We ran r2SCAN+U on NiTaO4 (P2/c) (at 600 K) and found that its lattice thermal conductivity is 3.8 W/(m K), its isotopically pure lattice thermal conductivity is 3.8 W/(m K), its lattice thermal conductivity in 100 nm grains is 3.1 W/(m K), its lattice thermal diffusivity is 1.0 mm²/s, its isochoric heat capacity is 3.68 MJ/(m³ K) and its heat capacity weighted anharmonic linewidth percent of frequency is 4.2.
When KNaTiO3 (C2/c) (at 600 K) is calculated with DFT (r2SCAN), the lattice thermal conductivity (a) is 1.7 W/(m K), the lattice thermal conductivity (b) is 1.6 W/(m K) and the lattice thermal conductivity (c) is 3.3 W/(m K).
When Li4TlF7 (F-43m) (at 300 K) is calculated with DFT (r2SCAN), the lattice thermal conductivity is 4.8 W/(m K), the isotopically pure lattice thermal conductivity is 4.9 W/(m K), the lattice thermal conductivity in 100 nm grains is 3.8 W/(m K), the lattice thermal diffusivity is 1.9 mm²/s, the isochoric heat capacity is 2.53 MJ/(m³ K) and the heat capacity weighted anharmonic linewidth percent of frequency is 2.6.
We ran DFT (r2SCAN) on Cu2MgSiS4 (I-42m) (at 300 K) and found that its lattice thermal conductivity is 5.9 W/(m K), its isotopically pure lattice thermal conductivity is 5.9 W/(m K), its lattice thermal conductivity in 100 nm grains is 2.9 W/(m K), its lattice thermal diffusivity is 3.0 mm²/s, its isochoric heat capacity is 1.94 MJ/(m³ K) and its heat capacity weighted anharmonic linewidth percent of frequency is 2.8.
When hexagonal Dy2O3 (at 600 K) is calculated with DFT (r2SCAN), the lattice thermal conductivity (a) is 3.0 W/(m K), the lattice thermal conductivity (b) is 3.0 W/(m K) and the lattice thermal conductivity (c) is 2.8 W/(m K).
When Hg2As3Br (C2/c) (at 600 K) is calculated with r2SCAN+rVV10, the lattice thermal conductivity is 0.50 W/(m K), the isotopically pure lattice thermal conductivity is 0.50 W/(m K), the lattice thermal conductivity in 100 nm grains is 0.44 W/(m K), the lattice thermal diffusivity is 0.31 mm²/s, the isochoric heat capacity is 1.61 MJ/(m³ K) and the heat capacity weighted anharmonic linewidth percent of frequency is 7.5.
We ran DFT (r2SCAN) on GdNbO4 (C2/c) (at 300 K) and found that its lattice thermal conductivity is 4.6 W/(m K), its isotopically pure lattice thermal conductivity is 4.7 W/(m K), its lattice thermal conductivity in 100 nm grains is 3.5 W/(m K), its lattice thermal diffusivity is 1.8 mm²/s, its isochoric heat capacity is 2.51 MJ/(m³ K) and its heat capacity weighted anharmonic linewidth percent of frequency is 2.4.
When Cu2CdGeTe2Se2 (Fmm2) (at 300 K) is calculated with r2SCAN+rVV10, the lattice thermal conductivity is 3.7 W/(m K), the isotopically pure lattice thermal conductivity is 3.7 W/(m K), the lattice thermal conductivity in 100 nm grains is 1.9 W/(m K), the lattice thermal diffusivity is 2.4 mm²/s, the isochoric heat capacity is 1.57 MJ/(m³ K) and the heat capacity weighted anharmonic linewidth percent of frequency is 2.7.